Calculated properties

When the Fe-Cu-Al-In compound Fe2Cu4AlIn7 in C2 is calculated with r²SCAN, the mean nearest-neighbour (NN) distance of aluminum for a coordination number of 11 is 2.822 Å and the mean nearest-neighbour (NN) distance of indium for a coordination number of 11 is 2.934 Å.
When Mo substituting for Nb in Mg3Nb6O11 in P-3m1 (1 in 12) is calculated with r²SCAN, the calculated energy gap between occupied and unoccupied states is 0.199 eV.
When a (100)-oriented surface of magnesium zinc oxide (MgZn5O6) in C2/m (12.8 Å thick) is calculated with rigid-ion Morse (force field), the surface energy σ is 1.0 J m-2.
We ran PET-OMAD-S (machine-learned potential) on a (100)-oriented surface of Ca-Cd-Bi compound Ca2CdBi2 in Cmc2_1 (7.1 Å thick) and found that its surface energy σ is 0.7 J m-2.
When the (001) surface of Ti2Mo in I4/mmm (18.9 Å film) is calculated with LDA, the density of states N(E) averaged over approximately EF ± 0.2 eV is 1.650 states/eV per atom.
We ran LDA on Sb substituting for S (site 2 of 3) in Mg2Cd3S3Te2 in Cm (1 in 9) (remark: doubtful: it includes the strain energy of another functional's geometry) and found that its substitution energy E_sub is 2.1 eV.
We ran GGA-PBEsol on V_Al⁰ (site 2 of 4) in In2Al4N5As in P3m1 (relative to the pure elements, supercell of 48 atoms) (remark: doubtful) and found that its formation energy E_f is 0.4 eV.
We ran TPSS on Se_P in B4N3P in Amm2 (site fraction 1/8) (remark: doubtful: it includes the strain energy of another functional's geometry) and found that its substitution energy E_sub is 3.5 eV.
When Au2MgGeS3Se in Cm is calculated with PBE0-1/3, the calculated Eg is 2.7 eV.
When a (111)-oriented surface of L12-ordered AgCu3 (8.6 Å thick) is calculated with r²SCAN, the calculated Eg is 0.0 eV.
When barium calcium yttrium oxide (BaCaY4O8) in F-43m is calculated with HSE, the E_f is -3.4 eV/atom.
We ran r²SCAN on Zr5TaAsN5 in Cm (dopants on nearby sites) and found that its minimum distance between the two arsenic atoms is 2.734 Å.